In3ScO6 in R3 by revPBE (remark: doubtful) → m_h* (harmonic average over directions) 2.001 m0
Pb2CdAs2 in Cmc2_1, +3% shear, axes [100] and [001] by GGA-PBE (remark: doubtful) → m_h* (harmonic average over directions) 0.214 m0
Sc3GaO6 in R3, pressure: 20 GPa by GGA-PBEsol → m_h* (harmonic average over directions) 1.038 m0
titanium orthosilicate in Pmma by revPBE (remark: doubtful) → m_h* (harmonic average over directions) 1.336 m0
MgSn3O4 in Cm by r²SCAN → m_h* (harmonic average over directions) 1.177 m0
rhombohedral Ba2BiTaO6, uniaxial strain ε = +1% along [0001] by optB88-vdW (remark: doubtful) → m_h* (harmonic average over directions) 0.437 m0
bromine trifluoride in Cmc2_1, (001)-plane biaxial strain: +1% by PBE+D3(BJ) → m_h* (harmonic average over directions) 2.128 m0
Al2B3N3P2 in Cm, at 5 GPa by GGA-PBE → m_h* (harmonic average over directions) 0.441 m0